Simulation summary

At the PBEsol ΔSCF on r2SCAN+rVV10 geometries level, a Br atom (in Br3Ti; bonded to Ti, and to Si of the surface) of reacted TiBr4 (split into Br3Ti (on Ni and Si) and Br (on Si)) on clean NiSi(010) (Pnma setting, b the shortest axis) (coverage = 0.89/nm2) (remark: not checked against measurements; the thin slab distorts; the surface is metastable, as it has a lower form; other products may be lower) shows a core-level Br 3d5/2 binding-energy shift (relative to Br bonded to Ti in gaseous TiBr4, after adding the adsorbate-free surface's work function) of -2.11 eV.